Within PET-OMat-S (machine-learned potential), AgCa4Zn [P4/mmm, tetragonal] is found to have a ΔHf of -0.2 eV per atom.
O6Sr2TaTl [Fm-3m, cubic] was studied in r²SCAN+D3(BJ)-ATM, where its ΔHf equals -2.6 eV per atom.
RuNiSi2 [P4mm] was studied in r²SCAN, where its ΔHf equals -0.5 eV per atom.
Within HSE, Cd7S2Se3Te2 [R3m, rhombohedral] is found to have a ΔHf of -0.7 eV per atom.
Mg3Si4Y2Zn [Fmmm, orthorhombic] was studied in r²SCAN, where its ΔHf equals -0.4 eV per atom.
CGaHf2 [R3m, rhombohedral] was studied in GGA-PBEsol, where its ΔHf equals -0.8 eV per atom.
In5GaAs3PSb2 [P1] was studied in r²SCAN, where its ΔHf equals -0.3 eV per atom.
Al4BN5 [R3m] was studied in optB86b-vdW (remark: doubtful: it includes the strain energy of another functional's geometry), where its ΔHf equals -1.4 eV per atom.